[DFT (r2SCAN)] tungsten (W) (#223), A15 structure, uniaxial tension along [100], all other stress components relaxed: distance between the W-W neighbours that the load stretches most (at 12.5% tensile strain) = 2.841 Å